DFT results

[r²SCAN] bulk diffusion of Mg in Al (remark: this method missed its lab check): migration barrier of the Mg_Al–V_Al complex = 0.72 eV